[HSE] monoclinic potassium fluoroselenite (KSeO2F) (#11), uniaxially strained by +0.8% along [100]: lattice parameter a = 4.572 Å, unit-cell parameter b = 6.095 Å, unit-cell parameter c = 7.374 Å, theoretical density = 2.882 g/cm3, average nearest-neighbour interatomic distance = 1.926 Å, shortest Se nearest-neighbour distance = 1.633 Å
[MACE-MPA-0 (machine-learned potential)] orthorhombic TiYNO2 (#24): lowest optical-branch frequency at the BZ center (negative for an imaginary mode) = 37.25 cm^-1
[BLYP] tetragonal Pt2Zr (#139): average volume per atom = 18.8 Å3/atom
[GGA-PBEsol] monoclinic PbSnSi2CGe3 (#8) (remark: without LO-TO splitting): highest phonon wavenumber at q = 0 (without LO–TO splitting) = 664 cm^-1
[WC] rhombohedral SrRbCsSe2O8 (#160): average volume per atom = 16.9 Å3/atom
[GGA-PBEsol] monoclinic InSr2Si (#5): electronic DOS in a window of about ±0.4 eV centered on the Fermi energy = 0.458 states/eV per atom
[r²SCAN] orthorhombic IrTi5 (#65): enthalpy of formation = -0.38 eV/atom
[DFT-LDA] hexagonal Al2Ag3Au3 (#189): computed electronic band gap = 0.00 eV
[DFT-LDA] rhombohedral Zn3Mg2SSe4 (#160): average volume per atom = 22.5 Å3/atom
[r²SCAN] cristobalite-type aluminum phosphate (#82): computed direct gap E_g,dir = 6.485 eV
[r²SCAN] monoclinic InAgCaSe3 (#8): average volume per atom = 30.4 Å3/atom
[SevenNet-l3i5 (machine-learned potential)] LaAgMo2O8 (I-4): elastic stiffness c44 = 15.64 GPa, isotropic Poisson ratio (VRH) = 0.363, longitudinal wave velocity of the polycrystalline aggregate = 4.208 km/s, polycrystalline transverse sound velocity = 1.949 km/s, Debye temperature Θ_D from the average sound velocity = 268.0 K
[optB88-vdW] PbZn3S4 (P-43m) (remark: doubtful: the pseudopotential, basis or grid may have caused an error): lowest optical-branch frequency at the BZ center (negative for an imaginary mode) = -178.4 cm^-1
[HSE] PbSi4C (Imm2), -3.6% uniaxial strain along [010]: electronic DOS in a window of about ±0.2 eV centered on the Fermi energy = 0.224 states/eV per atom, total energy per atom referenced to zero strain = 10.84 meV/atom, uniaxial stress (tension positive) = -5.399 GPa
[PET-MAD-S 1.6 (machine-learned potential)] tetragonal ordered GaAs0.8Sb0.2 (#119), keeping the In5As4Sb lattice: lowest optical-branch frequency at the BZ center (negative for an imaginary mode) = 51.85 cm^-1
[GGA-PBEsol] orthorhombic Al3P2As (#25): enthalpy of formation = -0.53 eV/atom